First-principles data

1. CH₂NH on Ru(0001): rev-vdW-DF2 nearest-neighbour C_ads–Ru_surf distance 2.13 Å, nearest-neighbour N_ads–Ru_surf distance 2.10 Å, intra-adsorbate C–H bond length 1.10 Å, intra-adsorbate C–N bond length 1.45 Å, intra-adsorbate N–H bond length 1.03 Å